Simulation summary

| Compound | Space group | System | Functional | Remark | Isotropic part of the ¹³⁹La hyperfine tensor [MHz] | b(¹³⁹La) (A∥ = a_iso + 2b) [MHz] |
|---|---|---|---|---|---|---|
| hexagonal lanthanum(III) oxide | P3̄m1 | Ni substituting for La (Ni_La), charge -2, spin 1/2, about C1 symmetry, nucleus: La with 7 O at 2.33 to 2.98 Å, 3.51 Å from the atom with the most spin, mean of 2 alike | r²SCAN on HSE06 geometries | hardly checked against measurements for such a metal; the isotropic part lacks core polarization | -6.37 | 0.60 |